DFT results

We ran r2SCAN on TaNa2KSe4 [No. 121] and found that its calculated smallest valence-to-conduction band separation at the same k-point is 2.34 eV.
When HgGaF4 [P-1] is calculated with HSE06, the calculated smallest valence-to-conduction band separation at the same k-point is 3.40 eV and the calculated band gap with SOC is 3.39 eV.